| crystal | system | theory | remark | result |
|---|---|---|---|---|
| amorphous Ga-Zn oxide (Ga:Zn = 5:1) | Ga atom (bonded to 5 O; 3.58 Å from the defect) at interstitial H (charge +1; as a hydroxyl; nearest metals Ga at 2.5 Å, Ga at 2.6 Å, Ga at 2.6 Å, Ga at 2.7 Å and Ga at 3.3 Å) | LAK on r2SCAN geometries | such values missed their lab check; a learned potential made the glass; includes a lasting rearrangement of the glass | ⁷¹Ga quadrupole coupling constant (C_Q) 14.9 MHz |
| amorphous oxide with a metal composition of In:Ga:Zn = 1:4:1 | Ga atom (bonded to 4 O; 3.72 Å from the defect) at an O vacancy (charge 0; the missing O was bonded to 1 In, 2 Ga and 1 Zn; nearest metals Ga at 1.5 Å, Zn at 1.8 Å, In at 2.3 Å, Ga at 2.8 Å and Zn at 3.1 Å) | LAK on r2SCAN geometries | such values missed their lab check; a learned potential made the glass | ⁷¹Ga quadrupole coupling constant (C_Q) 5.2 MHz |
| non-crystalline In-Ga oxide of metal composition In:Ga = 1:5 | Ga atom (neighbours O at 1.86, 1.89, 1.92 and 2.04 Å; H at 1.82 Å; nearest metal Ga at 3.05 Å; 1.82 Å from the defect) at an O vacancy holding one H (charge -1; as H on metal; the missing O was bonded to 3 Ga; nearest metals Ga at 1.9 Å, Ga at 2.1 Å, Ga at 2.2 Å, Ga at 3.2 Å and Ga at 3.3 Å) | LAK on r2SCAN geometries | such values missed their lab check; a learned potential made the glass; metals trap two of the electrons, and in HSE06 such forms are almost never as stable as charge +1 | ⁷¹Ga quadrupole coupling constant (C_Q) -17.2 MHz; electric field gradient asymmetry parameter 0.74 |
| non-crystalline Ga-Zn oxide of metal composition Ga:Zn = 2:1 | Ga atom (bonded to 4 O; 3.72 Å from the defect) at an O vacancy holding one H (charge +1; as H on metal; the missing O was bonded to 2 Ga and 1 Zn; nearest metals Ga at 1.8 Å, Zn at 2.1 Å, Ga at 2.7 Å, Ga at 3.6 Å and Ga at 3.6 Å) | HSE06 on r2SCAN geometries | such values missed their lab check; a learned potential made the glass | ⁷¹Ga quadrupole coupling constant (C_Q) 24.8 MHz |